Relaxed structures from a DFT study of Si on C's site near the interface of SiO2 on the polar faces of 4H-SiC (model 3)

They can include metastable forms and reference structures, such as a clean host or a free molecule. Learned potentials proposed many of the starting structures, and made any amorphous part.

A periodic cell (C90H8O62Si120), relaxed in r2SCAN:
280
Lattice="11.0972 0 0 -0.4268 11.089 0 -0.2774 0.1456 26.3739" pbc="T T T"
C 3.287 7.475 0.532
C 4.131 4.504 0.575
C 5.504 9.648 0.646
C 0.034 0.067 0.696
C 8.032 0.792 0.654
C 5.033 1.53 0.677
C 1.959 2.208 0.684
C 10.128 3.021 0.712
C 7.137 3.767 0.662
C 1.156 5.233 0.721
C 6.313 6.709 0.729
C 0.329 8.177 0.73
C 9.299 5.971 0.774
C 8.488 8.988 0.763
C 2.415 10.421 0.791
Si 3.718 2.762 1.198
Si 2.872 5.742 1.236
Si 9.772 1.27 1.253
Si 6.739 2.031 1.294
Si 0.727 3.51 1.307
Si 8.849 4.249 1.308
Si 5.852 4.985 1.283
Si -0.103 6.468 1.343
Si 8.025 7.208 1.309
Si 5.015 7.94 1.269
Si 2.044 8.649 1.285
Si 10.203 9.449 1.319
Si 7.165 10.187 1.345
Si 4.186 10.889 1.256
Si 1.631 0.579 1.548
C 3.726 2.769 3.135
C 9.731 1.281 3.188
C 6.728 2.024 3.186
C 0.75 3.513 3.205
C 8.857 4.242 3.204
C 5.862 4.983 3.174
C 2.893 5.73 3.152
C -0.094 6.474 3.234
C 8.013 7.218 3.2
C 5.014 7.938 3.17
C 2.072 8.639 3.155
C 10.134 9.421 3.182
C 7.155 10.165 3.219
C 4.163 10.89 3.18
C 1.621 0.588 3.328
Si 0.771 9.881 3.671
Si 6.293 0.301 3.834
Si 8.44 2.514 3.827
Si 5.439 3.262 3.802
Si 2.464 4.004 3.807
Si 10.568 4.75 3.845
Si 7.575 5.479 3.821
Si 4.588 6.216 3.813
Si 1.623 6.945 3.843
Si 6.724 8.431 3.829
Si 3.747 9.162 3.832
Si 8.87 10.653 3.847
Si 3.341 1.061 3.859
Si 0.315 1.809 3.885
Si 9.717 7.706 3.851
C 6.273 0.305 5.732
C 8.435 2.518 5.728
C 5.459 3.272 5.708
C 2.474 3.988 5.721
C 10.566 4.773 5.744
C 7.569 5.465 5.723
C 4.598 6.211 5.719
C 1.64 6.887 5.748
C 6.739 8.421 5.731
C 3.81 9.151 5.74
C 3.369 1.1 5.755
C 0.298 1.871 5.773
C 9.672 7.66 5.753
Si 0.76 9.909 5.826
C 8.79 10.67 5.75
Si 6.723 2.027 6.344
Si 5.873 4.982 6.346
Si 9.709 1.293 6.378
Si 3.774 2.798 6.365
Si 0.749 3.566 6.381
Si 8.864 4.249 6.351
Si 2.908 5.686 6.372
Si -0.094 6.485 6.382
Si 7.99 7.172 6.364
Si 5.054 7.921 6.368
Si 7.109 10.16 6.365
Si 4.157 10.897 6.376
Si 1.663 0.804 6.491
Si 2.221 8.502 6.499
Si 9.9 9.359 6.5
C 6.72 2.02 8.232
C 8.874 4.253 8.238
C 5.867 4.986 8.239
C 9.715 1.285 8.258
C 3.739 2.781 8.257
C 0.764 3.531 8.28
C 2.892 5.721 8.275
C -0.088 6.486 8.279
C 8.009 7.201 8.259
C 5.017 7.928 8.268
C 7.143 10.141 8.264
C 4.155 10.893 8.264
C 1.613 0.605 8.367
C 2.069 8.647 8.372
C 10.098 9.414 8.373
Si 7.158 3.754 8.841
Si 10.981 0.068 8.947
Si 8.005 0.783 8.868
Si 5.003 1.539 8.878
Si 10.149 3.011 8.88
Si 4.161 4.49 8.902
Si 1.184 5.252 8.923
Si 9.3 5.984 8.888
Si 6.311 6.708 8.883
Si 5.436 9.657 8.895
Si 2.459 10.409 8.933
Si 2.049 2.318 8.966
Si 3.329 7.42 8.973
Si 0.326 8.198 8.963
Si 8.411 8.909 8.97
C 8 0.771 10.744
C 7.161 3.757 10.707
C 4.992 1.537 10.766
C 10.149 2.998 10.764
C 4.149 4.492 10.798
C 1.176 5.252 10.828
C 9.317 5.989 10.778
C 6.317 6.714 10.764
C 5.435 9.652 10.784
C 2.451 10.412 10.829
C 10.979 0.071 10.859
C 2.048 2.31 10.865
C 3.308 7.425 10.873
C 0.333 8.216 10.885
C 8.435 8.903 10.873
Si 6.72 2.024 11.296
Si 8.879 4.251 11.323
Si 5.875 4.986 11.326
Si 9.663 1.298 11.441
Si 0.736 3.529 11.436
Si 5.027 7.92 11.419
Si 7.143 10.143 11.412
Si 4.166 10.895 11.408
Si 1.603 0.569 11.458
Si 3.765 2.787 11.493
Si 2.874 5.7 11.502
Si -0.089 6.485 11.481
Si 8.019 7.157 11.464
Si 2.049 8.7 11.511
Si 10.142 9.443 11.535
C 6.713 2.006 13.107
C 8.903 4.263 13.146
C 5.856 4.994 13.143
C 1.603 0.598 13.341
C 0.705 3.529 13.315
C 5.03 7.891 13.291
C 7.133 10.121 13.286
C 4.186 10.892 13.292
C 9.609 1.309 13.367
C -0.066 6.496 13.402
C 8.025 7.115 13.392
C 2.079 8.73 13.448
C 3.793 2.79 13.473
C 2.864 5.681 13.461
C 10.149 9.469 13.499
Si 6.317 0.344 13.791
Si 3.357 1.033 13.937
Si 0.235 1.804 13.861
Si 8.282 2.662 13.875
Si 5.648 3.308 13.912
Si 10.509 4.768 13.905
Si 7.535 5.272 13.904
Si 4.633 6.148 13.884
Si 6.74 8.362 13.873
Si 9.714 7.692 14.04
Si 3.852 9.17 13.984
Si 8.773 10.672 14.018
Si 2.386 3.921 14.067
Si 1.648 7.003 14.053
Si 0.803 10.002 14.086
C 7.165 3.734 15.128
O 6.432 0.567 15.408
O 0.086 1.87 15.474
O 10.203 4.833 15.535
O 4.856 5.953 15.496
H 9.705 7.66 15.523
O 6.703 8.265 15.499
O 3.418 0.854 15.56
O 4.22 9.155 15.618
O 2.044 3.64 15.701
O 1.767 7.201 15.691
O 1.007 10.25 15.733
O 8.449 10.691 15.653
H 7.173 3.726 16.213
Si 1.006 2.649 16.544
Si 5.542 8.758 16.519
Si 7.099 11.116 16.469
Si 2.394 0.172 16.611
Si 10.506 4.884 17.12
Si 4.706 6.057 17.091
Si 1.859 6.756 17.243
O 6.291 9.966 17.303
O 1.698 1.448 17.36
O 7.899 1.223 17.469
O -0.008 3.429 17.534
O 0.585 5.871 17.522
O 3.172 5.872 17.506
O 5.199 7.545 17.532
O 5.512 4.872 17.811
O 2.727 10.53 17.82
O 9.312 5.496 18.033
O 1.825 7.861 18.422
Si 7.597 1.68 18.967
O 7.036 3.192 19.027
Si 5.719 4.11 19.218
O 10.502 7.654 19.427
Si 2.584 10.53 19.432
Si 9.624 6.272 19.451
O 4.463 3.175 19.631
O 6.528 0.688 19.692
Si 0.905 8.224 19.719
O 8.996 1.624 19.778
O 1.157 9.834 19.843
O 3.838 9.616 19.921
O 8.176 6.673 20.023
O 3.07 0.935 20.067
O 5.968 5.225 20.359
O 10.427 5.176 20.356
O 5.892 7.882 20.511
Si 3.847 2.179 20.764
Si 6.77 6.557 20.797
Si 4.782 8.936 21.042
O 1.355 7.619 21.164
Si 6.28 0.606 21.305
Si 9.053 1.702 21.385
O 5.03 1.552 21.68
O 2.912 3.039 21.753
O 9.409 3.198 21.836
Si 10.357 4.5 21.822
O 5.579 10.165 21.759
O 10.131 0.665 21.98
O 7.607 1.239 21.983
O 3.819 8.117 22.038
O 2.796 5.688 22.064
Si 2.472 7.263 22.28
O 0.692 4.143 22.45
O 7.103 6.392 22.377
Si 2.295 4.251 22.617
O 9.648 5.579 22.772
O 8.724 9.639 23.209
Si 8.258 6.004 23.429
Si 9.497 11.053 23.413
O 2.021 7.576 23.842
O -0.128 11.007 24.074
O 2.716 4.196 24.195
O 8.66 7.291 24.303
O 9.036 0.829 24.441
Si 8.032 8.749 24.373
O 7.781 4.914 24.493
O 6.426 8.617 24.466
O 7.161 2.432 24.649
O 5.292 4.121 24.587
O 5.962 11.11 24.645
O 4.111 6.405 24.709
O 3.95 9.121 24.656
Si 3.189 7.721 25.012
Si 3.935 4.827 25.082
Si 7.602 0.99 25.173
Si 6.769 3.876 25.184
Si 5.378 9.68 25.16
Si 0.819 0.417 25.51
O 1.345 2 25.636
O 8.486 9.472 25.737
O 1.754 10.589 25.738
H 4.77 1.655 25.952
H 9.879 3.19 25.987
H 0.824 5.376 25.995
H 6.052 6.849 26.007
H 0.041 8.304 26.005
H 9.062 6.123 26.06

A periodic cell (C90H8O62Si120), relaxed in r2SCAN:
280
Lattice="11.0972 0 0 -0.4268 11.089 0 -0.2774 0.1456 26.3739" pbc="T T T"
C 3.292 7.47 0.522
C 8.037 0.787 0.649
C 4.135 4.498 0.57
C 5.51 9.643 0.64
C 0.041 0.061 0.693
C 5.037 1.527 0.671
C 1.964 2.201 0.689
C 10.133 3.015 0.707
C 7.141 3.761 0.659
C 1.159 5.225 0.714
C 6.319 6.703 0.722
C 0.329 8.171 0.717
C 9.302 5.964 0.768
C 8.496 8.982 0.765
C 2.421 10.418 0.779
Si 9.777 1.265 1.248
Si 3.723 2.757 1.196
Si 2.876 5.737 1.226
Si 4.191 10.885 1.247
Si 6.744 2.025 1.29
Si 0.732 3.503 1.305
Si 8.854 4.242 1.304
Si 5.857 4.98 1.279
Si -0.1 6.462 1.333
Si 8.03 7.202 1.307
Si 5.02 7.934 1.258
Si 2.044 8.648 1.266
Si 10.213 9.444 1.322
Si 7.172 10.182 1.341
Si 1.636 0.567 1.549
C 3.73 2.764 3.133
C 2.898 5.726 3.14
C 2.068 8.641 3.129
C 9.736 1.274 3.18
C 6.732 2.017 3.182
C 0.754 3.504 3.202
C 8.863 4.236 3.2
C 5.867 4.977 3.17
C -0.09 6.469 3.223
C 8.016 7.213 3.198
C 5.018 7.932 3.158
C 10.145 9.418 3.19
C 7.163 10.159 3.214
C 4.167 10.885 3.17
C 1.623 0.574 3.333
Si 0.775 9.875 3.698
Si 6.296 0.29 3.825
Si 8.446 2.506 3.82
Si 5.444 3.256 3.798
Si 2.467 4.004 3.801
Si 10.577 4.746 3.837
Si 7.58 5.473 3.817
Si 4.592 6.21 3.807
Si 1.63 6.952 3.817
Si 9.721 7.7 3.849
Si 6.724 8.427 3.822
Si 3.739 9.152 3.806
Si 8.88 10.647 3.843
Si 3.346 1.056 3.857
Si 0.32 1.797 3.88
C 6.27 0.272 5.722
C 8.445 2.507 5.722
C 5.463 3.263 5.704
C 2.472 4.01 5.715
C 10.597 4.776 5.735
C 7.576 5.459 5.719
C 4.607 6.2 5.713
C 1.707 7.025 5.73
C 6.716 8.421 5.724
C 3.674 9.077 5.724
C 8.84 10.651 5.748
C 3.372 1.103 5.751
C 0.319 1.824 5.77
C 9.668 7.655 5.75
Si 0.957 9.717 5.873
C 2.263 8.46 6.212
Si 6.723 2.013 6.339
Si 8.876 4.249 6.346
Si 5.88 4.974 6.343
Si 9.72 1.282 6.377
Si 3.774 2.804 6.361
Si 0.764 3.55 6.378
Si 2.913 5.72 6.366
Si -0.069 6.511 6.375
Si 7.983 7.171 6.361
Si 5.02 7.913 6.363
Si 7.126 10.144 6.363
Si 4.131 10.869 6.37
Si 1.678 0.733 6.484
Si 9.972 9.346 6.495
Si 2.054 8.66 8.046
C 6.733 2.03 8.225
C 8.864 4.239 8.231
C 5.872 4.979 8.237
C 9.71 1.289 8.257
C 3.745 2.771 8.253
C 0.754 3.558 8.276
C 2.906 5.668 8.27
C -0.134 6.449 8.275
C 8.018 7.194 8.255
C 5.07 7.913 8.264
C 7.115 10.148 8.259
C 4.194 10.942 8.258
C 1.581 0.69 8.365
C 10.012 9.441 8.372
Si 7.162 3.75 8.835
Si 8.001 0.784 8.864
Si 5.03 1.558 8.871
Si 10.146 3.013 8.877
Si 4.171 4.462 8.896
Si 1.178 5.265 8.923
Si 9.281 5.956 8.882
Si 6.338 6.697 8.878
Si 5.422 9.661 8.894
Si 10.971 0.077 8.951
Si 2.035 2.366 8.961
Si 3.45 7.303 9.016
Si 0.127 8.163 8.996
Si 8.361 8.92 8.964
Si 2.486 10.611 8.956
C 7.996 0.771 10.743
C 7.16 3.756 10.704
C 4.993 1.541 10.763
C 10.147 3 10.763
C 4.149 4.489 10.796
C 1.174 5.259 10.831
C 9.311 5.985 10.777
C 6.318 6.713 10.763
C 5.426 9.652 10.785
C 2.449 10.434 10.839
C 10.975 0.073 10.863
C 2.044 2.32 10.864
C 3.32 7.411 10.898
C 0.305 8.213 10.901
C 8.422 8.904 10.873
Si 6.719 2.026 11.297
Si 8.875 4.249 11.324
Si 5.875 4.985 11.325
Si 9.659 1.301 11.441
Si 0.732 3.534 11.439
Si 5.035 7.92 11.431
Si 7.135 10.145 11.415
Si 4.168 10.902 11.414
Si 1.595 0.582 11.465
Si 3.764 2.787 11.493
Si 2.874 5.691 11.515
Si -0.099 6.48 11.492
Si 8.015 7.157 11.466
Si 2.043 8.702 11.484
Si 10.125 9.448 11.545
C 6.71 2.008 13.108
C 8.898 4.263 13.147
C 5.853 4.995 13.143
C 1.597 0.604 13.347
C 0.7 3.531 13.319
C 5.032 7.893 13.299
C 7.128 10.124 13.29
C 4.183 10.896 13.295
C 9.605 1.311 13.369
C -0.07 6.494 13.411
C 8.022 7.116 13.396
C 2.074 8.732 13.431
C 3.79 2.791 13.473
C 2.862 5.678 13.468
C 10.141 9.473 13.506
Si 6.313 0.347 13.794
Si 3.354 1.036 13.939
Si 0.229 1.808 13.867
Si 8.277 2.663 13.877
Si 5.644 3.309 13.913
Si 10.503 4.766 13.91
Si 7.532 5.272 13.906
Si 4.632 6.148 13.888
Si 6.739 8.365 13.88
Si 1.646 7.007 14.049
Si 9.71 7.693 14.046
Si 3.848 9.172 13.981
Si 8.767 10.676 14.023
Si 2.383 3.921 14.072
Si 0.799 10.003 14.082
C 7.16 3.736 15.13
O 6.424 0.572 15.41
O 0.076 1.875 15.48
O 10.19 4.821 15.538
O 4.861 5.952 15.498
H 9.702 7.661 15.529
O 6.7 8.271 15.507
O 3.415 0.856 15.562
O 4.213 9.158 15.616
O 2.044 3.635 15.704
O 1.774 7.218 15.684
O 1.008 10.247 15.729
O 8.441 10.697 15.657
H 7.168 3.729 16.215
Si 1.004 2.648 16.548
Si 5.533 8.762 16.52
Si 7.089 11.121 16.472
Si 2.392 0.17 16.61
Si 10.502 4.883 17.12
Si 4.701 6.058 17.093
Si 1.857 6.762 17.235
O 6.279 9.972 17.305
O 1.691 1.442 17.361
O 7.888 1.23 17.469
O 0 3.436 17.542
O 0.574 5.887 17.499
O 3.164 5.869 17.497
O 5.186 7.549 17.532
O 5.506 4.877 17.819
O 2.725 10.527 17.818
O 9.311 5.49 18.039
O 1.826 7.86 18.42
Si 7.59 1.683 18.968
O 7.031 3.196 19.034
Si 5.715 4.114 19.225
O 10.503 7.652 19.427
Si 2.584 10.527 19.43
Si 9.627 6.269 19.455
O 4.458 3.179 19.638
O 6.522 0.69 19.693
Si 0.906 8.222 19.718
O 8.992 1.621 19.775
O 1.157 9.832 19.843
O 3.838 9.613 19.918
O 8.179 6.668 20.029
O 3.073 0.933 20.064
O 5.965 5.229 20.366
O 10.433 5.173 20.357
O 5.899 7.888 20.502
Si 3.845 2.176 20.767
Si 6.771 6.561 20.798
Si 4.785 8.934 21.037
O 1.358 7.615 21.161
Si 6.277 0.604 21.307
Si 9.052 1.696 21.382
O 5.028 1.551 21.683
O 2.902 3.028 21.756
O 9.409 3.192 21.831
Si 10.356 4.495 21.821
O 5.576 10.163 21.759
O 10.132 0.66 21.973
O 7.608 1.233 21.983
O 3.826 8.103 22.028
O 2.795 5.677 22.057
Si 2.477 7.254 22.273
O 7.1 6.404 22.38
O 0.688 4.139 22.456
Si 2.292 4.244 22.617
O 9.64 5.572 22.768
O 8.739 9.631 23.207
Si 8.255 6.006 23.427
Si 9.505 11.049 23.407
O 2.03 7.567 23.835
O -0.118 11.013 24.066
O 2.715 4.193 24.195
O 8.672 7.287 24.302
O 9.042 0.819 24.437
Si 8.046 8.746 24.374
O 7.769 4.922 24.492
O 6.44 8.619 24.465
O 7.18 2.433 24.643
O 5.29 4.099 24.585
O 3.962 9.112 24.647
O 5.965 11.11 24.64
O 4.122 6.395 24.701
Si 3.2 7.712 25.003
Si 3.939 4.818 25.078
Si 7.608 0.987 25.168
Si 6.77 3.87 25.181
Si 5.386 9.678 25.155
Si 0.825 0.415 25.506
O 1.351 1.997 25.639
O 8.502 9.464 25.739
O 1.763 10.59 25.726
H 4.773 1.655 25.946
H 9.884 3.186 25.982
H 0.826 5.364 25.989
H 6.063 6.84 26.001
H 0.03 8.303 25.993
H 9.058 6.116 26.054

A periodic cell (C90H8O62Si120, charge +1, net moment 1 μB), relaxed in r2SCAN:
280
Lattice="11.0972 0 0 -0.4268 11.089 0 -0.2774 0.1456 26.3739" pbc="T T T"
C 3.296 7.467 0.524
C 4.135 4.499 0.572
C 5.509 9.644 0.644
C 0.042 0.061 0.697
C 8.038 0.788 0.651
C 5.038 1.526 0.674
C 1.965 2.203 0.685
C 10.132 3.015 0.709
C 7.141 3.762 0.659
C 1.16 5.226 0.717
C 6.318 6.704 0.726
C 0.334 8.169 0.724
C 9.302 5.964 0.772
C 8.493 8.98 0.763
C 2.422 10.416 0.788
Si 9.776 1.264 1.246
Si 3.725 2.759 1.192
Si 2.877 5.736 1.224
Si 4.195 10.885 1.247
Si 6.745 2.027 1.287
Si 0.731 3.504 1.302
Si 8.851 4.242 1.301
Si 5.856 4.979 1.275
Si -0.101 6.459 1.334
Si 8.029 7.201 1.304
Si 5.02 7.936 1.258
Si 2.053 8.639 1.265
Si 10.211 9.442 1.309
Si 7.171 10.184 1.338
Si 1.638 0.571 1.544
C 3.73 2.766 3.134
C 2.895 5.725 3.148
C 2.081 8.628 3.142
C 9.737 1.275 3.186
C 6.732 2.02 3.183
C 0.753 3.505 3.204
C 8.859 4.236 3.201
C 5.864 4.98 3.171
C -0.093 6.466 3.231
C 8.015 7.213 3.2
C 5.018 7.934 3.167
C 10.142 9.412 3.185
C 7.163 10.161 3.217
C 4.17 10.888 3.178
C 1.629 0.578 3.331
Si 0.788 9.865 3.644
Si 6.301 0.299 3.829
Si 8.444 2.508 3.822
Si 5.444 3.259 3.797
Si 2.466 4 3.8
Si 10.568 4.74 3.84
Si 7.577 5.472 3.816
Si 4.591 6.212 3.805
Si 1.623 6.937 3.825
Si 9.717 7.696 3.847
Si 6.727 8.429 3.821
Si 3.752 9.161 3.813
Si 8.878 10.649 3.841
Si 3.35 1.061 3.855
Si 0.318 1.801 3.879
C 6.286 0.301 5.729
C 8.441 2.51 5.727
C 5.462 3.27 5.706
C 2.471 3.993 5.718
C 10.567 4.759 5.742
C 7.568 5.459 5.721
C 4.594 6.212 5.716
C 1.625 6.904 5.74
C 6.73 8.423 5.728
C 3.785 9.164 5.731
C 8.816 10.659 5.75
C 3.379 1.106 5.754
C 0.308 1.851 5.772
C 9.664 7.648 5.752
Si 0.745 9.922 5.808
Si 6.729 2.026 6.347
Si 5.875 4.978 6.347
Si 9.715 1.288 6.385
Si 3.783 2.806 6.369
Si 0.754 3.558 6.387
Si 8.864 4.241 6.354
Si 2.913 5.684 6.376
Si -0.105 6.468 6.389
Si 7.98 7.162 6.369
Si 5.053 7.914 6.372
Si 7.118 10.153 6.372
Si 4.17 10.906 6.383
Si 1.69 0.808 6.51
Si 2.245 8.47 6.506
Si 9.898 9.327 6.523
C 6.72 2.021 8.232
C 8.871 4.251 8.238
C 5.862 4.988 8.237
C 9.715 1.283 8.26
C 3.737 2.784 8.258
C 0.762 3.529 8.281
C 2.885 5.726 8.271
C -0.094 6.483 8.28
C 8.004 7.201 8.259
C 5.01 7.933 8.265
C 2.047 8.665 8.348
C 7.144 10.141 8.264
C 4.156 10.896 8.264
C 1.613 0.607 8.372
C 10.095 9.411 8.38
Si 7.156 3.754 8.845
Si 8.004 0.784 8.874
Si 5.004 1.544 8.884
Si 10.146 3.01 8.886
Si 4.16 4.491 8.908
Si 1.177 5.249 8.93
Si 9.293 5.98 8.895
Si 6.307 6.706 8.889
Si 5.436 9.662 8.9
Si 2.462 10.421 8.943
Si 10.978 0.07 8.957
Si 2.048 2.323 8.977
Si 3.328 7.418 8.972
Si 0.312 8.191 8.975
Si 8.404 8.907 8.981
C 7.997 0.772 10.746
C 7.156 3.759 10.708
C 4.988 1.54 10.767
C 10.145 2.999 10.765
C 4.143 4.496 10.798
C 1.171 5.253 10.828
C 9.311 5.99 10.78
C 6.311 6.717 10.764
C 5.432 9.655 10.783
C 2.448 10.413 10.829
C 10.976 0.072 10.862
C 2.045 2.312 10.867
C 3.298 7.433 10.863
C 0.329 8.216 10.886
C 8.432 8.904 10.876
Si 6.717 2.026 11.302
Si 8.874 4.251 11.329
Si 5.871 4.988 11.331
Si 9.659 1.3 11.449
Si 0.731 3.529 11.443
Si 5.023 7.925 11.421
Si 7.14 10.146 11.419
Si 4.164 10.899 11.414
Si 1.599 0.572 11.465
Si 3.761 2.789 11.501
Si 2.866 5.702 11.506
Si -0.094 6.485 11.49
Si 8.014 7.158 11.472
Si 2.043 8.705 11.519
Si 10.137 9.444 11.544
C 6.709 2.007 13.11
C 8.897 4.263 13.148
C 5.851 4.995 13.145
C 1.599 0.6 13.343
C 0.699 3.531 13.317
C 5.023 7.892 13.288
C 7.128 10.122 13.287
C 4.182 10.894 13.292
C 9.605 1.309 13.371
C -0.071 6.496 13.405
C 8.02 7.116 13.394
C 2.074 8.733 13.446
C 3.789 2.792 13.473
C 2.859 5.684 13.456
C 10.145 9.47 13.501
Si 6.313 0.345 13.797
Si 3.353 1.035 13.942
Si 0.231 1.806 13.868
Si 8.277 2.663 13.881
Si 5.644 3.31 13.917
Si 10.502 4.768 13.912
Si 7.53 5.272 13.909
Si 4.627 6.149 13.889
Si 6.733 8.363 13.876
Si 9.709 7.693 14.045
Si 3.847 9.173 13.988
Si 8.768 10.672 14.024
Si 2.381 3.923 14.071
Si 1.644 7.006 14.058
Si 0.798 10.004 14.092
C 7.16 3.736 15.131
O 6.431 0.568 15.41
O 0.082 1.875 15.478
O 10.188 4.827 15.536
O 4.849 5.949 15.496
H 9.699 7.662 15.527
O 6.691 8.262 15.499
O 3.415 0.853 15.562
O 4.215 9.158 15.616
O 2.042 3.643 15.699
O 1.774 7.21 15.688
O 1.005 10.252 15.733
O 8.444 10.687 15.654
H 7.166 3.729 16.217
Si 1.005 2.653 16.55
Si 5.533 8.757 16.523
Si 7.095 11.115 16.476
Si 2.393 0.173 16.617
Si 10.496 4.886 17.123
Si 4.697 6.053 17.096
Si 1.855 6.759 17.243
O 6.284 9.965 17.303
O 1.698 1.451 17.361
O 7.899 1.222 17.47
O -0.005 3.437 17.537
O 0.569 5.888 17.5
O 3.161 5.863 17.501
O 5.184 7.544 17.531
O 5.507 4.872 17.815
O 2.724 10.528 17.822
O 9.304 5.493 18.038
O 1.825 7.859 18.424
Si 7.596 1.681 18.968
O 7.031 3.19 19.024
Si 5.716 4.108 19.223
O 10.501 7.651 19.427
Si 2.583 10.527 19.436
Si 9.622 6.271 19.456
O 4.459 3.175 19.635
O 6.532 0.683 19.694
Si 0.902 8.223 19.72
O 8.996 1.627 19.778
O 1.155 9.832 19.846
O 3.837 9.611 19.921
O 8.177 6.672 20.031
O 3.072 0.932 20.07
O 5.969 5.222 20.364
O 10.426 5.172 20.356
O 5.89 7.88 20.509
Si 3.849 2.175 20.767
Si 6.768 6.557 20.799
Si 4.782 8.933 21.042
O 1.354 7.614 21.164
Si 6.282 0.6 21.306
Si 9.053 1.7 21.383
O 5.035 1.551 21.681
O 2.913 3.029 21.762
O 9.405 3.195 21.841
Si 10.356 4.495 21.821
O 5.578 10.161 21.764
O 10.138 0.667 21.976
O 7.614 1.226 21.988
O 3.82 8.112 22.04
O 2.798 5.681 22.064
Si 2.474 7.256 22.272
O 7.099 6.399 22.383
O 0.69 4.138 22.452
Si 2.292 4.245 22.613
O 9.647 5.574 22.774
O 8.736 9.634 23.21
Si 8.259 6.005 23.425
Si 9.506 11.05 23.403
O 2.028 7.565 23.841
O -0.118 11.002 24.069
O 2.71 4.196 24.197
O 8.67 7.286 24.309
O 9.051 0.817 24.447
Si 8.047 8.744 24.372
O 7.773 4.926 24.5
O 6.44 8.618 24.474
O 7.184 2.433 24.647
O 5.289 4.097 24.589
O 5.966 11.112 24.646
O 4.129 6.397 24.708
O 3.958 9.116 24.656
Si 3.201 7.711 24.997
Si 3.938 4.819 25.071
Si 7.613 0.987 25.164
Si 6.773 3.872 25.176
Si 5.386 9.679 25.152
Si 0.826 0.41 25.502
O 1.353 1.993 25.641
O 8.504 9.463 25.742
O 1.761 10.584 25.738
H 4.776 1.652 25.949
H 9.883 3.184 25.984
H 0.827 5.367 25.992
H 6.058 6.845 26.005
H 0.042 8.294 25.999
H 9.061 6.12 26.057
